Computed values

Calculations on La2Ru4AlIn3B2 (space group I4mm) with PBEsol yield an enthalpy of formation of -0.43 eV/atom.
Calculations on the (101) surface plane of Nb5IrRh4 (space group P4/mmm, no. 123) (t_film = 11.2 Å) with r2SCAN yield a work function of 4.07 eV.
Calculations on SrCa5Se6 (space group C2/m) with r2SCAN+D3(BJ) yield a volume of 26.4 Å³/atom.
Calculations on the (110) surface plane of V3W5 (space group P4/mmm, no. 123) (t_film = 10.9 Å) with HSE06 yield a calculated E_gap of 0.00 eV.
With HSE06, we obtain for the (11-20) surface of CoPdNi4 (space group P3m1) (3.8 Å film) (remark: doubtful: it includes the strain energy of another functional's geometry) a surface energy of 1.48 J m⁻².
Calculations on a Zn dopant on a Ni site in Ni2AuSn4 (space group R-3m, no. 166) (sublattice concentration 1/8) with r2SCAN+rVV10 (remark: doubtful) yield a substitution energy E_sub of 1.02 eV.
Calculations on a neutral Pd-on-Ga antisite (4-fold site) in Y2Pd4Ga3Ge (space group P-4m2, no. 115) (30-atom simulation cell) with HSE06 yield a density of states within about 0.4 eV of the Fermi energy of 0.437 states/eV per atom.
With LDA, we obtain for Mn2Fe4Pt3Ni3 (space group P4mm) a density of states within about 0.4 eV of the Fermi energy of 1.054 states/eV per atom and a spin polarization ratio near the Fermi energy of -23.53 %.
With r2SCAN, we obtain for the (110) surface plane of Ca5Ga (space group P4/mmm, no. 123) (t_film = 10.6 Å) a work function of 2.85 eV.
With r2SCAN, we obtain for the (100) surface of HfPtPd2 (space group I4/mmm) (7.9 Å film) a density of states within about 0.2 eV of the Fermi energy of 0.278 states/eV per atom.
Calculations on the (10-10) surface plane of cobalt (space group P6/mmm, no. 191) (t_film = 11.2 Å) with MACE-MPA-0 (machine-learned potential) yield a surface energy of 2.15 J m⁻². In the lab, Co (Fm-3m) shows a mean surface energy of 1.95 J/m² (solid at melting point).
Calculations on InBi2Se4 (space group Pbam, no. 55) with SG4 yield a volume of 26.3 Å³/atom.
With rev-vdW-DF2, we obtain for the (001) surface plane of Au6In3Sb2 (space group P21/c, no. 14) (t_film = 4.9 Å) (remark: doubtful: the cells may differ in a second way, such as a distortion that only some of them made, so their differences needn't come from the stated change) a work function of 4.61 eV.
Calculations on the (001) surface plane of HfAs (space group Cmcm, no. 63) (t_film = 4.4 Å) with HISS (remark: doubtful) yield a calculated E_gap of 0.40 eV.
Calculations on a Ta dopant on a Sc site in wolframite-type scandium niobate (sublattice concentration 1/4) with r2SCAN yield a total spin moment per cell of 2 μ_B and a maximum atom-resolved spin moment of 0.466 μ_B.
With HSE06, we obtain for the (101) surface of YSc4Pd5 (space group P4/mmm) (13.0 Å film) (remark: doubtful: it includes the strain energy of another functional's geometry) a surface energy of 1.52 J m⁻².